Computed values

At the r2SCAN molecular dynamics level, the recoil ejection of Zn from the surface of bare amorphous InGaZnO4 (kick along the outward normal to the Zn atom, which has 3 Zn-O bonds to the surface and lies 1.55 Å below the highest atom, 1.16 nm² cell at 0 K, one trajectory after a recoil of 11.84 eV) (remark: a learned potential made the glass) shows a magnetic moment within the Zn's atomic spheres (at 8.98 fs) of 0.00 μB, a magnetic moment within the Zn's atomic spheres (at 18.62 fs) of 0.00 μB, a magnetic moment within the Zn's atomic spheres (at 27.28 fs) of 0.00 μB, a magnetic moment within the Zn's atomic spheres (at 38.97 fs) of 0.18 μB, a magnetic moment within the Zn's atomic spheres (at 52.67 fs) of 0.33 μB and a magnetic moment within the Zn's atomic spheres (at 68.83 fs) of 0.38 μB.